Computed values

Crystal  Case  Method  Remark  Core-level C 1s binding-energy shift (relative to C bonded to 4 C in gaseous Hthd, a mean over 2 such atoms) [eV]
a-SiO2 with 2.1 OSiMe3/nm² and 2.1 OH/nm²  C atom (in C11H20O2; bonded to 4 C; one of 2 alike) of reacted 2,2,6,6-tetramethyl-3,5-heptanedione (enol) (turned into C12H23O2 (with CH3 from the slab, on Si)), adsorption density 0.69 nm⁻²  PBEsol ΔSCF on r2SCAN+rVV10 geometries  not checked against measurements; one small patch, and a learned potential made the glass; the surface is metastable, as it has a lower form; other products may be lower  -1.34